Simulation summary

Q: What does r2SCAN give for TlYTe2 (space group R3m)?
A: The average volume per atom is 35.3 Å^3/atom.